KCN in P4mm
functional: r²SCAN
mass density: 1.82 g/cm^3
signed distance to the hull of all other phases (positive above): 167 meV per atom
E_coh: 4.75 eV per atom
experiment: KCN (cubic, Fm-3m): density 1.52 g/cm³

BeInAl2SiN5 in P21, (10-1) surface
functional: r²SCAN
surface energy σ: 2.0 J m⁻²